Calculated properties

vdW-DF2 predicts that ZrCl4 on clean W(110) (intact molecule, surface coverage 0.88 nm^-2) (remark: partly dissociated, with a bond stretched by over 18%) has a shortest bond from adsorbate Zr to surface W of 2.92 Å.